With PBE, we obtain for the (11-20) surface of Hg3SeTe2 [P3m1] (4.5 Å film) (remark: doubtful: it includes the strain energy of another functional's geometry) a surface energy σ of 0.12 J/m2.
Calculations on Si substituting for Al in AlBNP [P-6m2] (1 in 9) with r²SCAN+rVV10 (remark: doubtful: the moment doesn't fit the electron count, so bands are partly filled on this k-mesh) yield a M_tot per cell of 0.555 μB and a maximum local spin moment of 0.021 μB.
Calculations on substitutional Si on the C site (Si_C) (site 1 of 2) in C2Zr3 [R3m, No. 160] (7.14% Si doping) with PBE (remark: doubtful: the average over energy may be far from the value at the Fermi level itself, and can even change the other way) yield a DOS within ~0.4 eV of EF of 0.471 states/eV per atom.
Calculations on substitutional Mg on the In site (Mg_In) (site 2 of 5) in ordered InAs0.4Sb0.6 [R3m, No. 160] (6.67% Mg doping) with r²SCAN (remark: doubtful) yield a DOS within ~0.4 eV of EF of 0.137 states/eV per atom.
Calculations on MoOS [P4/nmm, No. 129] with PBE+D3(BJ) yield a cell volume per atom of 13.5 Å3/atom.
With r²SCAN+D3(BJ), we obtain for neutral H in an interstitial position (H_i) in 1T-PtTe2 (27-site supercell, μ_Te at the Te-rich limit) a formation energy E_f of 0.94 eV.
Calculations on ordered Ta0.5Nb0.5C (10-10) [R-3m, No. 166] (d_slab = 5.5 Å) with PBE yield a DOS within ~0.2 eV of EF of 0.366 states/eV per atom.
With LDA, we obtain for CdO3S3Zn5 [P3m1, No. 156] a calculated density of 5.205 g cm⁻³, a ⟨dNN⟩ of 2.051 Å, a unit-cell parameter a of 3.529 Å, a length of lattice vector c of 17.26 Å, an average distance between O and its 4 nearest neighbours of 2.071 Å and an average distance between S and its 4 nearest neighbours of 2.261 Å.
With PBE+D3(BJ), we obtain for substitutional S on the Se site (S_Se) (next to 3 W) in Se4TaW [P-6m2, No. 187] (substitution level 1/16) a DOS within ~0.4 eV of EF of 0.363 states/eV per atom.
Calculations on a (110) film of InP (about 8 Å thick, with As for the outermost P) with PBEsol yield a calculated band gap Eg of 1.08 eV.
Calculations on Ba3MoO8Ti [R3m, No. 160] with PET-MAD-S 1.6 (machine-learned potential) yield a c11 of 68.22 GPa, a c12 of 69.35 GPa, a c13 of 52.20 GPa, a c33 of 166.9 GPa and a c44 of 20.41 GPa.
Calculations on the (010) surface of PtNiSi2 [Pmc21] (11.6 Å film) with PET-OMat-S (machine-learned potential) yield a surface energy σ of 1.84 J/m2.
With SevenNet-l3i5+D3(BJ) (machine-learned potential), we obtain for a neutral Mg vacancy (V_Mg) in ordered Mg0.5Zn0.5O [Cmmm, No. 65] (32-atom supercell, elemental reference states) a formation energy E_f of 8.24 eV.
With GLLB-SC, we obtain for an ultrathin sheet of InSe [R3m, No. 160] (3-layer slab) an orientationally averaged effective hole mass (harmonic average) of 1.598 m_e.
Calculations on rutile F2Mg (001) (d_slab = 10.7 Å) with r²SCAN yield an IP of 8.27 eV.
With PBE, we obtain for ordered Sc0.5In0.5N (11-20) [P3m1, No. 156] (d_slab = 3.5 Å) an electron affinity (EA) of 2.90 eV.
With PBE, we obtain for a neutral Mo vacancy (V_Mo) (site 1 of 2) in delta3-MoN (32-site supercell, μ_N at the N-rich limit) (remark: doubtful: it includes the strain energy of another functional's geometry) a formation energy E_f of -0.30 eV.
Calculations on F substituting for O in Ba2LaSbO6 [R-3] (1 in 24) with PBE yield a unit-cell parameter a of 6.223 Å, a length of lattice vector c of 15.12 Å and a change in cell volume per atom of 1.747 %.
With PBE, we obtain for the (100) surface of cuprostibite (Cu2Sb) (d_slab = 10.1 Å) a surface energy σ of 0.75 J/m2.
Calculations on C3Ta2V [Immm, No. 71] with PBE yield a unit-cell parameter a of 3.109 Å, a lattice parameter b of 4.401 Å, a length of lattice vector c of 9.303 Å, a calculated density of 11.71 g cm⁻³, a ⟨dNN⟩ of 2.177 Å and a minimum atomic pair distance r_min of 2.169 Å.
With PBE, we obtain for AsB2Sb (11-20) [R3m, No. 160] (d_slab = 7.2 Å) an IP of 4.97 eV.
Calculations on the (0001) surface of β-Si3N4 [P63/m] (5.8 Å film) with PBE+D3(BJ) yield an IP of 6.30 eV.
With LDA, we obtain for a neutral As interstitial (As_i) in AsGa2N [P3m1, No. 156] (36-atom simulation cell) a DOS within ~0.4 eV of EF of 0.192 states/eV per atom.
With PBEsol, we obtain for GdNiSi (100) [P4/nmm, No. 129] (d_slab = 6.0 Å) a surface energy σ of 1.50 J/m2.
Calculations on Hf2S3SeSn2Te4 [Pm, No. 6] with revPBE (remark: doubtful: it includes the strain energy of another functional's geometry) yield an excess enthalpy over a mechanical mixture of Pm Hf2Sn2S3Se5 and Pm Hf2Sn2S3Te5 of -10.13 meV/atom.
With revPBE, we obtain for orthorhombic CoP a DOS within ~0.2 eV of EF of 0.492 states/eV per atom.
With revPBE+D3(BJ), we obtain for AuIn (110) [P4/mmm, No. 123] (d_slab = 15.6 Å) a workfunction of 4.07 eV.
With r²SCAN, we obtain for a neutral Cr-on-Pb antisite defect (Cr_Pb) (5-fold site) in CrO5Pb2 [C2/m, No. 12] (32-atom supercell, elemental reference states) a formation energy E_f of -0.86 eV.
Calculations on ordered GaSe0.25S0.75 [Cm, No. 8] with rev-vdW-DF2 yield a CBM effective mass of 0.17 m_e.
Calculations on an ultrathin sheet of GeTe [Ibam, No. 72] (1L) with rev-vdW-DF2 yield an IP of 4.88 eV.
Calculations on substitutional Cd on the Ga site (Cd_Ga) in 2H-GaS (1-in-16 doping, with -2.25% equibiaxial strain parallel to (0001)) with PBE+D3(BJ) yield a ΔE_sub of 1.78 eV.
With PBEsol, we obtain for a sheet of HfPtSe4 an IP of 5.17 eV.